C1 Hf3 N2 (space group No. 164) (+1% strain applied along the [0001] axis) was studied in DFT-LDA, where its calculated bandgap equals 0.0 eV.
In2YAlN4 (space group Cm) was studied in DFT (PBE), where its hole eff. mass (directional harmonic avg.) equals 1.460 m0, its VRH shear modulus G equals 50.42 GPa, its isotropic Young's modulus in the Voigt–Reuss–Hill (VRH) scheme equals 133.7 GPa, its Hill-averaged Poisson ratio equals 0.325 and its aggregate compressional wave velocity VP equals 5.947 km/s.
α-Ga2O3 (space group R-3c) (+3% biaxial strain in the (0001) plane) was studied in DFT-LDA, where its hole eff. mass (directional harmonic avg.) equals 1.538 m0.
Within PET-OMAD-S (machine-learned potential), Ge1 Pt4 Si3 (space group No. 6) (-2% strain applied along the [100] axis) is found to have an atomic volume of 15 Å^3/atom.
HfSn2O6 (space group P-3m1) was studied in r2SCAN meta-GGA (remark: doubtful: it includes the strain energy of another functional's geometry), where its formation energy from the elements equals -2.4 eV atom⁻¹.
HfMoCN (space group P3m1) was studied in PET-MAD-S 1.6 (machine-learned potential), where its VRH shear modulus G equals 150.2 GPa, its isotropic Young's modulus in the Voigt–Reuss–Hill (VRH) scheme equals 379.7 GPa, its C11 equals 480.3 GPa, its C12 equals 203.2 GPa, its C13 equals 126.8 GPa and its C33 equals 539.8 GPa.
Within TPSS, Cd4 Se1 Te3 (space group No. 160) (remark: doubtful: it includes the strain energy of another functional's geometry) is found to have a formation energy from the elements of -0.4 eV atom⁻¹.
Ba2NiNbO6 (space group Fm-3m) was studied in r2SCAN meta-GGA, where its largest atomic spin magnetic moment equals 1.220 μ_B.